DFT results

Bi2In2Se5 (P-3m1) by r2SCAN+rVV10 -> exfoliation energy per unit area 19.2 meV Å⁻², exfoliation energy E_exf 32 meV atom⁻¹, Fermi-level DOS of the isolated layer 0.14 per eV per atom, valence–conduction band overlap in the monolayer 0.29 eV, monolayer WF 4.78 eV
Sn2H3CPO3Cl2 (P-1), (01-1) face, outermost layer SnH, subsurface Cl by r2SCAN+rVV10 -> average surface stress (fxx + fyy)/2 (positive in tension) 0.1 N/m
Te0.867S0.133 (P3121), random-alloy phase by r2SCAN+rVV10 -> heat of formation 0.0 eV/atom
ZnTe, Pd migration by the interstitial mechanism, zinc-blende, charge 0 by HSE06 (remark: this method missed its lab check) -> 3D migration barrier 0.21 eV
CaMg2(SO4)3 (P63/m), (11-20) face, outermost layer 2 O, subsurface 2 O, S and 2 S, from the bulk band edges by HSE06 -> electron affinity 2.6 eV
AgBi3O6 (P2/m), (100) face, outermost layer half a layer of O, subsurface Bi, from the bulk band edges by HSE06 -> VBM depth below vacuum 6.1 eV
6H-ZnSe, (21-30) face, outermost layer ZnSe, subsurface ZnSe, from the bulk band edges by r2SCAN -> VBM depth below vacuum 6.0 eV [measured: ZnSe (phase not stated): ionisation energy 6.82 eV (photothreshold)]
θ-Al2O3 (C2/m), Ga substituting for Al adjacent to Hf substituting for Al by HSE06 -> complex binding energy (positive if bound) for p-type limit, EF = Ev -0.02 eV, complex binding energy (positive if bound) for EF = Ev + Eg/2 -0.02 eV, complex binding energy (positive if bound) for n-type limit, EF = Ec 0.73 eV, complex binding energy (positive if bound) for neutral defects 0.06 eV
LuWO4 (P2/c), (001) face, outermost layer half a layer of O, subsurface half a layer of O and O by r2SCAN+U -> energy of occupied surface states above the valence band maximum 0.32 eV, depth of empty surface states below the conduction band minimum 0.11 eV, average surface stress (fxx + fyy)/2 (positive in tension) 1.6 N/m
ordered CaSe0.2S0.8 (C2/m), electron trapped by its own lattice distortion by r2SCAN (remark: no self-trapped carrier was found) -> polaron binding energy 0.00 eV
La2N2Se (C2/c), (001) surface, ending in N over La, from the bulk band edges by r2SCAN -> electron affinity 2.9 eV
orthorhombic-I HfO2 (Pbca), Al on Hf's site by r2SCAN with HSE06 band edges -> 0–0 transition energy for electron capture starting from charge state 0 4.92 eV, reorganisation energy λ for electron capture by a centre of charge 0 0.96 eV, average phonon energy for electron capture in charge state 0 58 meV, HR factor S, lower limit (e⁻ capture, charge state 0) 16.4, classical CC-diagram barrier to nonradiative electron trapping by a defect of charge 0 4.10 eV, PL peak position for radiative electron capture by the 0 charge state 3.97 eV
Ir2S3 (Pbcn), N substituting for S, Wyckoff position 4c at (0, 0.55, 0.25), growth conditions giving the defect its lowest formation energy by r2SCAN with HSE06 band edges -> defect formation enthalpy with the Fermi energy at midgap 2.92 eV
MgAg2Zn (Fm-3m), (100) surface, ending in MgZn over 2 Ag by r2SCAN -> vacuum work function 3.4 eV
CeZn3 (Pnma), Se as a dilute alloying solute by r2SCAN (remark: it replaces Zn) -> enthalpy of solution at saturation 1.56 eV, volume change 11.2 Å³ per solute atom
La3Sn (Pm-3m), (110) face, outermost layer half a layer of LaSn, subsurface 2 La by r2SCAN -> average surface stress (fxx + fyy)/2 (positive in tension) 1.2 N/m